First-principles data

Task: estimate the RPBE-D3//r2SCAN+rVV10 result for EtOH adsorbed on Si(111), with one OH on each top Si atom (molecular adsorption, coverage 0.87 nm⁻²) (remark: not checked against measurements; an idealized termination).
Answer: E$_{slab}$+ads − E$_{slab}$ − E$_{ads}$,free -0.75 eV

Q: What does harmonic transition-state theory on optB88-vdW//rev-vdW-DF2 give for SiI$_{3}$CH$_{3}$* → SiI$_{2}$CH$_{3}$* + I* on Si/Ti-terminated Ti$_{5}$Si$_{3}$(0001) (remark: the same calculation in rev-vdW-DF2 missed its lab check on barriers; the program warned about an electronic state; it probably has a faster way to split; DFT didn't follow the whole path)?
A: The base-10 logarithm of the forward reaction rate constant in s⁻¹ at 200 °C is 10.6, the base-10 logarithm of the forward reaction rate constant in s⁻¹ at 300 °C is 10.9, the base-10 logarithm of the forward reaction rate constant in s⁻¹ at 400 °C is 11.2, the log10 k$_{b}$ (s⁻¹ per site, unit coverages) at 300 °C is -17.3 and the log10 of the fraction of gas-phase collisions with the surface that lead to reaction at 300 °C is 0.0.

Task: estimate the r2SCAN molecular dynamics result for the recoil ejection of HfF from the surface of fluorinated m-HfO$_{2}$(001) (7.6 bridging F nm⁻²), further modified with 0.9 nm⁻² of O each replaced by 2 F (HfF (bridging ligands included) given a 27.05 eV kick normal to and out of the surface, 5 Hf-O, 1 Hf-F and 1 F-Hf bonds to the surface, Hf lying 2.23 Å below the top atom, 1.06 nm² lateral cell, 0 K, one MD run, desorbing fragment = kicked atoms with retained ligands, minus any that broke loose).
Answer: sphere-integrated spin magnetization of the escaping fragment at 87.99 fs 0.00 μ_B, sphere-integrated spin magnetization of the escaping fragment at 104.06 fs 0.00 μ_B, sphere-integrated spin magnetization of the escaping fragment at 124.35 fs 0.00 μ_B, sphere-integrated spin magnetization of the escaping fragment at 146.35 fs 0.00 μ_B, sphere-integrated spin magnetization of the escaping fragment at 167.07 fs 0.00 μ_B and sphere-integrated spin magnetization of the escaping fragment at 191.78 fs 0.00 μ_B

Q: What does PBEsol ΔSCF on r2SCAN+rVV10 geometries give for a surface O atom (bonded to H and Ga, and to Zr of the adsorbate; accepting an H bond from O; 0.5 Å below the adsorbate-free surface's top heavy atom) beside the adsorbed product of the step O-H* + ZrCp(NMe2)3 → O-Zr(C5H5)(NMe2)2* + HNMe2 on hydroxyl-terminated beta-Ga$_{2}$O$_{3}$ (010) surface carrying 5.8 OH/nm² at terminal sites and 5.8 OH/nm² at bridging sites (areal coverage of 0.73 per square nanometer) (remark: its lab check passed, but had no case like this; the product may have lower forms)?
A: The O 1s core ionization energy (relative to the vacuum level of the surface with no adsorbate, calibrated using one experimental peak) is 536.63 eV and the O 1s BE shift from the substrate signal is 0.86 eV.

Q: What does HSE06 ΔSCF on r2SCAN+rVV10 geometries give for an N atom (in C6H18HfN3; bonded to 2 C and Hf; accepting an H bond from N; one of 3 alike) of the adsorbed product of the step N-H* + HfCp(NMe2)3 → N-Hf(NMe2)3* + CpH on β-Si$_{3}$N$_{4}$(0001) surface with 6.0 NH$_{2}$ and 6.0 NH groups per nm² (areal coverage of 0.67 per square nanometer) (remark: not checked against measurements; the product may have lower forms)?
A: The core-level shift of N 1s, referenced to N bonded to 2 C and Hf in isolated HfCp(NMe2)3, mean of 3 such atoms is -1.50 eV.

Q: What does transition-state theory with Eckart tunneling on r2SCAN-D4//ωB97X-D3(BJ) give for the ligand-exchange pathway from RhHCl$_{2}$ + SiH$_{4}$ to RhH$_{2}$Cl + SiH$_{3}$Cl in the gas phase (remark: not checked against measurements; the pair may lose H2 instead; needs a change of spin, so may be far slower; a path in another spin may be far faster)?
A: The common logarithm of the limiting high-pressure second-order rate constant in cm³/(molecule·s) at 100 °C via the triplet pathway is -20.9, the common logarithm of the limiting high-pressure second-order rate constant in cm³/(molecule·s) at 200 °C via the triplet pathway is -19.3, the common logarithm of the limiting high-pressure second-order rate constant in cm³/(molecule·s) at 300 °C via the triplet pathway is -18.3 and the common logarithm of the limiting high-pressure second-order rate constant in cm³/(molecule·s) at 400 °C via the triplet pathway is -17.5.

Task: estimate the DD-PBE0 on HSE06 geometries result for the complex formed by silicon-site arsenic and silicon-site beryllium (As$_{Si}$–Be$_{Si}$) in 4H-SiC (4H polytype, charge 0, spin 1/2, on the hexagonal site of Si and the quasi-cubic site of Si, about C1 symmetry, nucleus: Si with 4 C at 1.86 to 1.90 Å, 1.86 Å from the atom with the most spin, the 3rd highest in isotropic coupling's size of 3 such).
Answer: Voronoi atomic spin population ρ 0.005 electrons

Q: What does rev-vdW-DF2 give for the reaction Ru(C2H5)Cp(CO)2* → Ru(C2H5)(CO)2* + (Cp)* on Ru(10-15) precovered with 4.1 C2H5 per nm² (periodic surface cell of 1.69 square nanometres) (remark: the barrier may be far too high, as the path may not begin at the reactant's lowest pose; the saddle has no imaginary mode on a rigid slab; DFT didn't follow the whole path)?
A: The ruthenium-carbon distance in the activated complex (bond being broken) is 2.17 Å, the net charge on the adsorbate at the saddle point (Bader partitioning) is -1.18 e and the zero-point energy contribution to the forward activation barrier is -0.06 eV.

Q: What does r2SCAN+rVV10 give for the reaction Si-O + CH3OH → Si-OCH3 + H-O of one molecule with one Si-O bond in phosphorus-doped oxide (PSG) with 1 P per 8 Si (Si$_{32}$P$_{4}$O$_{74}$ cell) (at one 1.63 Å bond picked for a low transition state, with the attacked Si bonded to 4 O, and the leaving O to 1 P and 1 Si at an angle of 155° to the bond, with the molecule beside it, before it reacts) (remark: the glass is a bond-switching model)?
A: The partial charge of the attacked silicon from Bader analysis is 3.27 e, the q$_{Bader}$(leaving O) is -1.58 e, the Bader charge on the O atom of the molecule is -1.27 e and the QTAIM charge of the transferred H atom is 0.66 e.

Q: What does B2GP-PLYP-D3(BJ)//ωB97X-D3(BJ) give for the gas-phase dissociation MgCp(SiMe3) → MgCp + SiMe3 (remark: not checked against measurements)?
A: The BDE(0 K) is 2.44 eV.

Q: What does B2GP-PLYP-D3(BJ)//ωB97X-D3(BJ) give for the gas-phase dissociation Hf(NMe2)3(NSi2H6) → Hf(NMe2)2(NSi2H6) + NMe2 (remark: not checked against measurements)?
A: The BDE(0 K) is 4.24 eV.

Task: estimate the HSE06 on r2SCAN geometries result for an O atom (bonded to 4 In; 2.77 Å from the defect) at an O vacancy holding two H (charge +2; as one H on metal and a hydroxyl; the missing O was bonded to 3 In; nearest metals In at 2.2 Å, In at 2.3 Å, In at 2.4 Å, In at 3.2 Å and In at 3.2 Å) in In$_{2}$O$_{3}$ in the amorphous phase (remark: such values missed their lab check; a learned potential made the glass).
Answer: ¹⁷O quadrupole coupling constant (C_Q) 1.98 MHz